## rhombohedral Rb4KTl3Br8 (rubidium potassium thallium bromide) (R-3m, #166)
r²SCAN+rVV10 shifted to the HSE06 gap results
ordinary index n_o at 589 nm (E ⊥ c): 1.86
refractive index at 589 nm for light polarized along c: 1.85

## monoclinic Li2TcF7 (lithium technetium fluoride) (C2/c, #15)
r²SCAN shifted to the HSE06 gap results
index of refraction at 589 nm along a principal axis tilted 3° from a: 1.57
refractive index for 589 nm light polarised parallel to the b-axis: 1.61
index of refraction at 589 nm almost perpendicular to the ab-plane: 1.64

## monoclinic Ba2CaAmO6 (barium calcium americium oxide) (P2_1/c, #14)
r²SCAN shifted to the HSE06 gap results
refractive index at 51° from [001] at a wavelength of 589 nm: 2.19
refractive index for 589 nm light polarised parallel to the b-axis: 2.23
index of refraction at 589 nm along a principal axis tilted 16° from a: 2.25

## BN (P63/mmc)
r²SCAN+rVV10 shifted to the HSE06 gap results
ordinary index n_o at 589 nm (E ⊥ c): 2.05
refractive index at 589 nm for light polarized along c: 1.62
experiment: refractive index 2.2 (hexagonal, in the basal plane, nominally at 540-590 nm), refractive index 1.66 (hexagonal, at 500 nm, along c, 300 K)

## orthorhombic RbIn3Br4 (rubidium indium bromide) (Cmmm, #65)
r²SCAN+rVV10 shifted to the HSE06 gap results
real part of the refractive index for E ∥ a at 589 nm: 2.49
refractive index for 589 nm light polarised parallel to the b-axis: 2.42
refractive index at 589 nm for light polarized along c: 2.49

## orthorhombic RbBeScTe3 (rubidium beryllium scandium telluride) (Cmcm, #63)
r²SCAN+rVV10 shifted to the HSE06 gap results
real part of the refractive index for E ∥ a at 589 nm: 3.18
refractive index for 589 nm light polarised parallel to the b-axis: 2.69
refractive index at 589 nm for light polarized along c: 3.19

## tetragonal RbNa2NbO4 (rubidium sodium niobium oxide) (I-42m, #121)
r²SCAN shifted to the HSE06 gap results
ordinary index n_o at 589 nm (E ⊥ c): 1.73
refractive index at 589 nm for light polarized along c: 1.74

## monoclinic Cs2P3Se6 (P2_1/c, #14)
r²SCAN+rVV10 shifted to the HSE06 gap results
refractive index at 61° from [001] at a wavelength of 589 nm: 2.44
refractive index for 589 nm light polarised parallel to the b-axis: 2.61
index of refraction at 589 nm along a principal axis tilted 24° from a: 2.65

## Ba2NdNbO6 (C2/m)
r²SCAN shifted to the HSE06 gap results
refractive index for 589 nm light polarised parallel to the b-axis: 2.10
index of refraction at 589 nm along a principal axis tilted 24° from a: 2.11
refractive index at 11° from [001] at a wavelength of 589 nm: 2.12

## monoclinic Bi3AsTe3 (P2_1/m, #11)
r²SCAN+rVV10 shifted to the HSE06 gap results
refractive index at 12° from [001] at a wavelength of 589 nm: 2.61
refractive index for 589 nm light polarised parallel to the b-axis: 3.78
index of refraction at 589 nm along a principal axis tilted 13° from a: 4.19

## orthorhombic TlTiWO5F (Ima2, #46)
r²SCAN shifted to the HSE06 gap results
real part of the refractive index for E ∥ a at 589 nm: 2.34
refractive index for 589 nm light polarised parallel to the b-axis: 2.28
refractive index at 589 nm for light polarized along c: 2.11

## triclinic ZrSe2Br2 (P-1, #2)
r²SCAN+rVV10 shifted to the HSE06 gap results
refractive index at 44° from [001] at a wavelength of 589 nm: 2.66
index of refraction at 589 nm along a principal axis tilted 44° from a: 2.73
refractive index at 589 nm for light polarized at 26° to b: 2.76

## triclinic C13H8Br3NO (P-1, #2)
r²SCAN+rVV10 shifted to the HSE06 gap results
index of refraction at 589 nm along a principal axis tilted 35° from a: 1.63
refractive index at 589 nm for light polarized at 29° to b: 2.06
refractive index at 33° from [001] at a wavelength of 589 nm: 2.62

## monoclinic Cs2Zn2S3 (cesium zinc sulfide) (C2/m, #12)
r²SCAN+rVV10 shifted to the HSE06 gap results
refractive index along c* at a wavelength of 589 nm: 2.16
refractive index for 589 nm light polarised parallel to the b-axis: 2.22
real part of the refractive index for E ∥ a at 589 nm: 2.25

## tetragonal Cs2ReIBr5 (I4mm, #107)
r²SCAN+rVV10 shifted to the HSE06 gap results
ordinary index n_o at 589 nm (E ⊥ c): 2.08
refractive index at 589 nm for light polarized along c: 2.18

## orthorhombic CaYCuSe2S (Cmcm, #63)
r²SCAN shifted to the HSE06 gap results
real part of the refractive index for E ∥ a at 589 nm: 2.83
refractive index for 589 nm light polarised parallel to the b-axis: 2.79
refractive index at 589 nm for light polarized along c: 2.79

## orthorhombic TbMnO3
r²SCAN+U shifted to the HSE06 gap results
real part of the refractive index for E ∥ a at 589 nm: 2.40
refractive index for 589 nm light polarised parallel to the b-axis: 2.29
refractive index at 589 nm for light polarized along c: 2.50

## monoclinic BaAgNbS4 (barium silver niobium sulfide) (P2_1/m, #11)
r²SCAN+rVV10 shifted to the HSE06 gap results
refractive index for 589 nm light polarised parallel to the b-axis: 2.66
refractive index at 24° from [001] at a wavelength of 589 nm: 2.72
index of refraction at 589 nm along a principal axis tilted 39° from a: 2.87

## C16H11N3O2 (P-1)
r²SCAN+rVV10 shifted to the HSE06 gap results
index of refraction at 589 nm along a principal axis tilted 18° from a: 1.61
refractive index at 589 nm for light polarized at 23° to b: 2.03
refractive index at 12° from [001] at a wavelength of 589 nm: 2.48

## orthorhombic Ca3SiO (Imma, #74)
r²SCAN shifted to the HSE06 gap results
real part of the refractive index for E ∥ a at 589 nm: 3.27
refractive index for 589 nm light polarised parallel to the b-axis: 3.29
refractive index at 589 nm for light polarized along c: 3.30

## Rb2NiBr5 (I4mm)
r²SCAN+U+rVV10 shifted to the HSE06 gap results
ordinary index n_o at 589 nm (E ⊥ c): 0.99
refractive index at 589 nm for light polarized along c: 1.58

## tetragonal NaPuMo2O8 (sodium plutonium molybdenum oxide) (I-4, #82)
r²SCAN shifted to the HSE06 gap results
ordinary index n_o at 589 nm (E ⊥ c): 2.30
refractive index at 589 nm for light polarized along c: 2.23

## rhombohedral Sn5(PO4)6 (R-3, #148)
r²SCAN shifted to the HSE06 gap results
ordinary index n_o at 589 nm (E ⊥ c): 1.70
refractive index at 589 nm for light polarized along c: 1.73

## triclinic C22H16N2O8 (P-1, #2)
r²SCAN+rVV10 shifted to the HSE06 gap results
index of refraction at 589 nm along a principal axis tilted 30° from a: 1.52
refractive index at 589 nm for light polarized at 49° to b: 1.99
refractive index at 18° from [001] at a wavelength of 589 nm: 2.33